According to PW91, a sheet of Pt3Se4S2 has an ionization energy of 5.94 eV.
According to LDA, a neutral vacancy on the W sublattice (V_{W}) in a sheet of tantalum tungsten sulfide TaWS4 (36-atom cell) has a density of states within about 0.4 eV of the Fermi level of 0.481 states/eV per atom.
According to PBEsol, a (10-10)-oriented surface of wurtzite AlAs [P6_3mc] (6.9 Å film) has a surface energy of 0.70 J/m².
According to PET-OMAD-S (machine-learned potential), LaScGe2Si2 [P2] has a formation energy of -0.49 eV per atom.
According to HSE06, InGa2PAs2 [P3m1] has a calculated widest gap near the Fermi level of 0.922 eV and a calculated gap between filled and empty levels of 0.922 eV.
At the LDA level, a sheet of VS2 [R-3m] (1 layer) (remark: doubtful: it includes the strain energy of another functional's geometry) shows a formation energy of -1.00 eV per atom.
According to PET-MAD-S 1.6 (machine-learned potential), a neutral vacancy on the As sublattice (V_{As}) in RuAsP [Pmn2_1] (24-atom cell, from the pure elements) has a formation energy of 2.49 eV.
According to r2SCAN, InAlPSb [R3m] has a calculated widest gap near the Fermi level of 0.535 eV and a calculated gap between filled and empty levels of 0.535 eV.